Calculated properties

r2SCAN run on Rb2Ge3Te5 in C2/m finished: bulk modulus B_0 = 19 GPa
PBEsol run on Y3AuIn5 in P-62m finished: calculated E_gap = 0.00 eV